DFT results

Task: estimate the optB88-vdW//rev-vdW-DF2 result for the reaction MoCp2* + O* → Mo(Cp)* + cyclo[CH(O)CHCHCHCH]* on Mo(111) (remark: this method puts whole depositions too far uphill).
Answer: reaction energy relative to isolated adsorbed species, without coadsorbate interactions 0.69 eV

Task: estimate the r2SCAN+rVV10//rev-vdW-DF2 result for the reaction Ru(CH2CHCHCH2)(PhEt)* + O* → Ru(cyclo[C(CH2CH2)CHCHCHCHCH])(CH2CHCHCH2)* + OH* on Ru(10-15) (PhEt: ethylbenzene) (remark: this method puts whole depositions too far uphill; a bond is so stretched that an adsorbate may be little more than its pieces).
Answer: reaction energy relative to isolated adsorbed species, without coadsorbate interactions -1.15 eV

Q: What does rev-vdW-DF2 on r2SCAN+rVV10 geometries give for the reaction Si-CH3 + NH3 → Si-NH2 + CH4 of one molecule with one Si-CH3 bond in amorphous carbon-doped silicon oxide (SiCOH) with a methyl/Si molar ratio of one third (represented by Si30C10O55H30) (single site chosen for a low-energy transition state: bond length 1.84 Å, Si under attack with 3 O and 1 C neighbors, departing C with 3 H and 1 Si neighbors and angles to the bond of 107°, 113° and 114°) (remark: the same calculation in r2SCAN+rVV10 missed its lab check on reaction energies; the glass is a bond-switching model)?
A: The overall reaction energy from the separated molecule and glass to the reacted glass and gaseous by-product (negative if exothermic) is -0.66 eV.

Task: estimate the optB88-vdW//r2SCAN+rVV10 result for the reaction N-H* + HfCp2Cl2 → N-Hf(C5H5)2Cl* + HCl (HfCp2Cl2 = dichlorobis(cyclopentadienyl)hafnium) at a full inhibitor layer of acetylacetone (enol) (bound by Hacac + NH2* → C5H7O2* + NH3; 3.4 per nm²), less one molecule per cell, on amorphous Si3N4 surface with 4.3 NH2 nm⁻² and 4.3 NH nm⁻² (A = 1.16 nm² per cell) (remark: not checked against measurements; its edge-sharing tetrahedra may be unusually reactive; one patch of a glass that a learned potential made; the slab has a lower form).
Answer: energy of the separated products relative to the separated reactants 1.90 eV

Q: What does rev-vdW-DF2 give for the reaction Ni(CH3CH(CH3)NCHCHNC(CH3)CH3)(iPr-dad)* → Ni(iPr-dad)* + CH3CH(CH3)NCHCHNC(CH3)CH3* on Ni/Si-terminated NiSi(111) (iPr-dad: 1,4-diisopropyl-1,4-diazabutadiene) (remark: this method puts whole depositions too far uphill; the surface itself rearranges)?
A: The reaction energy relative to isolated adsorbed species, without coadsorbate interactions is -1.55 eV.

Q: What does RPBE//r2SCAN+rVV10 give for the etch step (*Si)2SiBr2 + HBr(g) → (*Si)SiBr3 + *SiH (HBr breaking the Si-Si back bond; once the site has reacted with 1 HBr) on mono-Br-terminated Si(111), one Br per top-layer Si (surface area of 1.15 nm² per cell) (remark: not checked against measurements; includes the strain of a crowded layer; other bonds change too)?
A: The energy change from the separated reactants to the product is -2.16 eV.

Task: estimate the RPBE//rev-vdW-DF2 result for the reaction SiCl2N(CH3)2* → SiClN(CH3)2* + Cl* on Si-terminated TaSi2(10-12) (remark: not checked against measurements).
Answer: reaction energy relative to isolated adsorbed species, without coadsorbate interactions -0.01 eV

Task: estimate the RPBE//r2SCAN+rVV10 result for the reaction H2 → H* + H* on bare RuO2(110) (1.18 nm² cell) (remark: not checked against measurements; its electronic state is in doubt; r2SCAN+rVV10's magnetism here may be an artefact).
Answer: energy change of reaction from isolated reactants to adsorbed products -0.66 eV

Task: estimate the r2SCAN+rVV10//rev-vdW-DF2 result for loss of one H atom from adsorbed H2O to the surface, forming OH* and H*, on Si-terminated MoSi2(112) in the tetragonal phase (remark: not checked against measurements).
Answer: reaction energy relative to isolated adsorbed species, without coadsorbate interactions -1.54 eV

Task: estimate the optB88-vdW//rev-vdW-DF2 result for the elementary step Al(CH3)2* + * → Al(CH3)* + CH3* on Cu(111) (remark: this method puts whole depositions too far uphill).
Answer: reaction energy relative to isolated adsorbed species, without coadsorbate interactions 0.38 eV

Task: estimate the optB88-vdW//rev-vdW-DF2 result for the reaction NiO(EtCp)* → Ni(EtCp)* + O* on Ni(111) (remark: this method puts whole depositions too far uphill).
Answer: reaction energy relative to isolated adsorbed species, without coadsorbate interactions -0.17 eV

Q: What does RPBE//rev-vdW-DF2 give for the surface reaction CH3C(O)2CHC(CH3)O(ads) → acac(ads) + O(ads) on Ir(211) (acac: acetylacetonate) (remark: not checked against measurements)?
A: The reaction energy relative to isolated adsorbed species, without coadsorbate interactions is -1.40 eV.

Q: What does ωB97M-V//r2SCAN+rVV10 give for the reaction C2H2N3* + H* → triazole at a full inhibitor layer of 1,2,4-triazole (bound by triazole + OH* → C2H2N3* + H2O; 3.4 per nm²) on amorphous SiO2 with 4.1 OH per nm² (1.45 nm² cell) (remark: r2SCAN+rVV10 missed its lab check on layers' densities and losses; one patch of a glass that a learned potential made; the slab has a lower form)?
A: The reaction energy after desorption of the gaseous product is 2.05 eV.

Task: estimate the r2SCAN+rVV10 result for the reaction O-H* + Hf(MeCp)2Me(OMe) → O-Hf(MeCp)2Me* + MeOH (Hf(MeCp)2Me(OMe) = methoxo(methyl)bis(methylcyclopentadienyl)hafnium) at a full inhibitor layer of aniline (bound by aniline + OH* → C6H6N* + H2O; 4.2 per nm²), less one molecule per cell, on amorphous HfO2 with 6.7×10¹⁴ OH/cm² (A = 1.19 nm² per cell) (remark: not checked against measurements; a surface atom is drawn up, over an unknown barrier; one patch of a glass that a learned potential made).
Answer: energy change of reaction from isolated reactants to adsorbed products 0.79 eV and energy of the separated products relative to the separated reactants 1.26 eV

Task: estimate the r2SCAN+rVV10//rev-vdW-DF2 result for the surface reaction CH3N(CH)CH3(ads) + O(ads) → CH3N(C)CH3(ads) + OH(ads) on W(110) (remark: not checked against measurements).
Answer: reaction energy relative to isolated adsorbed species, without coadsorbate interactions 0.71 eV

Task: estimate the optB88-vdW//rev-vdW-DF2 result for the reaction CH3NCH2* → CH3NCH* + H* on Si-terminated MnP-type RhSi(011) (axes b < a < c) (remark: not checked against measurements).
Answer: reaction energy relative to isolated adsorbed species, without coadsorbate interactions -0.02 eV

Q: What does rev-vdW-DF2 give for the dissociation of adsorbed AlHI into adsorbed AlH and I on the Al/Ir-terminated IrAl(110) surface (remark: this method puts whole depositions too far uphill; a bond is so stretched that an adsorbate may be little more than its pieces)?
A: The reaction energy relative to isolated adsorbed species, without coadsorbate interactions is 0.19 eV.

Q: What does r2SCAN+rVV10 give for the reaction O-H* + Hf(NEtMe)4 → O-Hf(NEtMe)3* + HNEtMe (first ligand exchange) on hydroxylated monoclinic ZrO2(-111), with 2.3 terminal OH, 2.3 bridging OH and 2.3 H2O per nm² (A = 1.33 nm² per surface cell) (remark: not checked against measurements)?
A: The overall reaction energy, from separated reactants to separated products is -1.76 eV, the reaction energy at the most stable site found, from separated reactants to separated products is -2.63 eV, the reaction energy from separated reactants to adsorbed products, before desorption is -2.33 eV and the energy needed to release the adsorbed product into the gas phase is 0.57 eV.

Q: What does rev-vdW-DF2 give for the reaction Mo((CH3)3CN)2(N(CH3)2)2(NH2)* → Mo((CH3)3CN)2(N(CH3)2)2* + NH2* on Mo/N-terminated β-Mo2N(001) (remark: this method puts whole depositions too far uphill)?
A: The reaction energy relative to isolated adsorbed species, without coadsorbate interactions is -1.18 eV.

Q: What does RPBE//rev-vdW-DF2 give for the reaction Rh(MeCp)(chd)* → Rh(chd)* + (MeCp)* on Rh(111) (chd: 1,3-cyclohexadiene) (remark: this method puts whole depositions too far uphill)?
A: The reaction energy relative to isolated adsorbed species, without coadsorbate interactions is -1.68 eV.

Task: estimate the optB88-vdW//r2SCAN+rVV10 result for the reaction O-H* + Hf(NMe2)4 → O-Hf(NMe2)3* + HNMe2 (Hf(NMe2)4 = tetrakis(dimethylamido)hafnium) at a full inhibitor layer of aniline (bound by aniline + OH* → C6H6N* + H2O; 3.9 per nm²), less one molecule per cell, on amorphous Ta2O5 with 4.7 OH per nm² (1.27 nm² cell) (remark: not checked against measurements; one patch of a glass that a learned potential made; the slab has a lower form).
Answer: energy change of reaction from isolated reactants to adsorbed products -2.01 eV and energy of the separated products relative to the separated reactants -1.54 eV

Task: estimate the HSE06-D3(BJ)//r2SCAN+rVV10 result for the reaction O-H* + Ru(tmm)(CO)3 → O-Ru(CO)3(tmm·H)* (Ru(tmm)(CO)3 = tricarbonyl(trimethylenemethane)ruthenium) at a full inhibitor layer of acetylacetone (enol) (bound by Hacac + OH* → C5H7O2* + H2O; 3.6 per nm²), less one molecule per cell, on amorphous Al2O3 with 7.2×10¹⁴ OH/cm² (A = 1.11 nm² per cell) (remark: not checked against measurements; one patch of a glass that a learned potential made; the slab has a lower form).
Answer: energy change of reaction from isolated reactants to adsorbed products 0.51 eV

Q: What does r2SCAN+rVV10 give for the reaction Hf-O + HF → Hf-F + H-O of one molecule with one Hf-O bond in a-HfAl2O5 (attack at the Hf of one HfO7 unit, 2.29 Å bond taken as typical, leaving O shared by 3 Hf at 94° and 103° to this bond) (remark: this method missed its lab check on reaction energies; a learned potential made the glass; other bonds change too; the search is unsure in glasses with a metal; the molecule falls apart with no barrier)?
A: The E(product) − E(empty glass) − E(free molecule) is -0.76 eV.

Q: What does optB88-vdW//rev-vdW-DF2 give for the dissociation of adsorbed Ti(NH3)F into adsorbed Ti(NH3) and F on the N/Ti-terminated TiN(100) surface (remark: this method puts whole depositions too far uphill)?
A: The reaction energy relative to isolated adsorbed species, without coadsorbate interactions is 1.15 eV.

Task: estimate the rev-vdW-DF2 result for the reaction TiCl4* + AlCl2* → AlCl3* + TiCl3* on Al-terminated γ-TiAl(110) (remark: this method puts whole depositions too far uphill).
Answer: reaction energy relative to isolated adsorbed species, without coadsorbate interactions 0.31 eV

Q: What does RPBE//r2SCAN+rVV10 give for the etch step (*Si)GeF3 + *Si-F → *Si + *Si + GeF4(g) (GeF4 leaving, with a neighbour's F; once the site has reacted with 2 F2) on Si0.5Ge0.5(100)-(2×1) with its dimer atoms each bearing one F (starting geometry around one Ge atom: Ge-F bonds of 1.70, 1.74 and 1.75 Å, Ge-Si bond of 2.38 Å, in a cell of 1.22 nm²) (remark: r2SCAN+rVV10 missed its lab check on desorption; one random arrangement of the alloy; other bonds change too)?
A: The ΔE_rxn including desorption of the products is 0.99 eV and the energy of the desorbed gaseous product relative to its adsorbed state is -0.31 eV.

Task: estimate the r2SCAN+rVV10//rev-vdW-DF2 result for splitting of chemisorbed AlH3Cl into adsorbed AlH2Cl and a hydrogen adatom on Al-terminated θ-CuAl2(001) (remark: this method puts whole depositions too far uphill).
Answer: reaction energy relative to isolated adsorbed species, without coadsorbate interactions 0.36 eV

Task: estimate the rev-vdW-DF2 result for dissociation of adsorbed CH into adsorbed C and H atoms on the Al/Co-terminated CoAl(110) surface (remark: not checked against measurements).
Answer: reaction energy relative to isolated adsorbed species, without coadsorbate interactions 0.03 eV

Q: What does rev-vdW-DF2 give for the elementary step *SiH2N(C(CH3)(NCH(CH3)2))(CH(CH3)2) → *SiH2 + *iPr-amd on the Si termination of CoSi2(111) (iPr-amd: N,N'-diisopropylacetamidinate) (remark: not checked against measurements)?
A: The reaction energy relative to isolated adsorbed species, without coadsorbate interactions is 0.09 eV.

Task: estimate the r2SCAN+rVV10//rev-vdW-DF2 result for Al(CH3)3F* + RuF4* -> Al(CH3)2F* + Ru(CH3)F4* on Al-terminated RuAl (100) (remark: this method puts whole depositions too far uphill).
Answer: reaction energy relative to isolated adsorbed species, without coadsorbate interactions 0.19 eV